Calculated properties

Calculations on the gas-phase dissociative electron attachment e⁻ + SiH3(CH2SiMe3) → SiH2(CH2SiMe3)⁻ + H with CCSD(T)//ωB97X-D3(BJ) (remark: not checked against measurements) yield a thermochemical threshold Eth(0 K) of 2.57 eV.
With CCSD(T)//ωB97X-D3(BJ), we obtain for electron-impact ion-pair formation from gas-phase CHBr2 giving CHBr⁺ and Br⁻ (remark: not checked against measurements) a thermochemical threshold Eth(0 K) of 8.62 eV.
With B2GP-PLYP-D3(BJ)//ωB97X-D3(BJ), we obtain for the gas-phase dissociative ionization e⁻ + SnMe3(NEt2) → SnMe2(NEt2)⁺ + CH3 + 2 e⁻ (remark: not checked against measurements) a thermochemical threshold Eth(0 K) of 8.59 eV.
Calculations on the reaction GeCl2(NH3)(g) + e⁻ → GeCl2⁺(g) + NH3(g) + 2e⁻ with PBE0-D3(BJ)//ωB97X-D3(BJ) (remark: not checked against measurements) yield a thermochemical threshold Eth(0 K) of 10.91 eV.
Calculations on the gas-phase dissociative ionization e⁻ + ZnPh → Zn + Ph⁺ + 2 e⁻ with B2GP-PLYP-D3(BJ)//ωB97X-D3(BJ) (remark: not checked against measurements) yield a thermochemical threshold Eth(0 K) of 9.28 eV.
With r²SCAN-D4//ωB97X-D3(BJ), we obtain for the gas-phase dissociative electron attachment e⁻ + CH3CF=CH2 → CH3CCH2⁻ + F (parent molecule: 2-fluoropropene) (remark: not checked against measurements) a thermochemical threshold Eth(0 K) of 4.76 eV.
Calculations on the gas-phase dissociative electron attachment e⁻ + Mg(NMe2) → Mg + NMe2⁻ with PBE0-D3(BJ)//ωB97X-D3(BJ) (remark: not checked against measurements) yield a thermochemical threshold Eth(0 K) of 0.84 eV.
Calculations on the gas-phase dissociative ionization e⁻ + CF3OCH3 → CF3O + CH3⁺ + 2 e⁻ (parent molecule: methyl trifluoromethyl ether) with PBE0-D3(BJ)//ωB97X-D3(BJ) yield a thermochemical threshold Eth(0 K) of 13.95 eV.
Calculations on the gas-phase dissociative electron attachment e⁻ + Cu(hfac)(vtms) → Cu(vtms)⁻ (as loosely held pieces) + hfac (hfac: hexafluoroacetylacetonato, vtms: vinyltrimethylsilane) with r²SCAN-D4//ωB97X-D3(BJ) (remark: not checked against measurements) yield a thermochemical threshold Eth(0 K) of 4.54 eV.
Calculations on gas-phase SiH3⁺ formation via e⁻ + PH(SiH3) → PH + SiH3⁺ + 2e⁻ with ωB97M-V//ωB97X-D3(BJ) (remark: not checked against measurements) yield a thermochemical threshold Eth(0 K) of 10.86 eV.
With ωB97M-V//ωB97X-D3(BJ), we obtain for H-atom loss on electron ionization of gaseous BH3(OH2) (products: BH2(OH2)⁺ + H + 2 e⁻) (remark: not checked against measurements) a thermochemical threshold Eth(0 K) of 9.94 eV.
With r²SCAN-D4//ωB97X-D3(BJ), we obtain for the gas-phase ion-pair formation e⁻ + GeMe3(NHtBu) → GeMe2(NHtBu)⁺ + CH3⁻ + e⁻ (remark: not checked against measurements) a thermochemical threshold Eth(0 K) of 8.86 eV.